DFT results

Formula  Symmetry  Theory  Formation energy [eV/atom]
Rb₂SeI₄  I4/mmm, tetragonal  DFT-r2SCAN  -1.12